Simulation summary

* Ta2V3Mo (R-3m), neutral Ta-on-V antisite, 24-atom cell: HSE DOS within ~0.4 eV of EF 0.417 states/eV per atom